First-principles data

amorphous SiO2 with 4.1 OH per nm², etch step (*O)3Si(OH) + HF(g) + NH3(g) → (*O)3SiF + H2O(g) + NH3(g) (HF replacing OH, with NH3 as the proton's relay), at a site where one Si atom starts bonded to O at 1.60, O at 1.63, O at 1.64, O at 1.64 Å, 1.45 nm² cell by ωB97M-V//r2SCAN+rVV10 (remark: not checked against measurements; one patch of a glass that a learned potential made; one site of one small amorphous model; the surface is metastable, as it has a lower form) -> ΔEco-ads of the two molecules prior to reaction (negative means binding) -1.62 eV, ΔEr from isolated reactants to desorbed products -0.24 eV, reaction energy to the adsorbed products, referenced to the separated reactants, excluding desorption -1.02 eV, desorption energy of the two gaseous products together 0.78 eV
O segregated at the Σ5 (210)[001] symmetric tilt grain boundary in bcc Mo, 1 solute atom per 0.89 nm² by r2SCAN (remark: this method missed its lab check) -> minimum segregation energy over all sites, relative to an interstitial site in bulk Mo (negative if bound) -2.64 eV
a free-standing (001) film of 6 cation layers cut from tetragonal (P42/nmc) ZrO2, indexed on a 3.6 × 3.6 × 5.2 Å cell, at -3% biaxial strain, bare by r2SCAN+rVV10 (remark: not checked against measurements; the k-mesh can miss a band edge) -> IP (average of both sides) 7.99 eV, Eea averaged over the two sides 3.75 eV, computed electronic band gap (counting any surface states) 4.23 eV
gaseous triethoxyphosphine (P(OEt)3), C atom (bonded to 3 H and C; one of 3 alike), one molecule in free space by HSE06 ΔSCF on r2SCAN+rVV10 geometries -> C 1s CEBE (vs. vacuum, calibrated to one measured line) 290.67 eV, C 1s chemical shift referenced to the carbon atom bonded to 4 H in the free CH4 molecule -0.17 eV